Calculated properties

Within r²SCAN, Ga4Mg2Ni3 [No. 69] is found to have a saturation magnetisation μ_0M_s of 0.017 T and a spin polarisation at the Fermi level of -6 %.

Fr4NpO5 [No. 79] was studied in r2SCAN+U, where its saturation magnetisation μ_0M_s equals 0.045 T.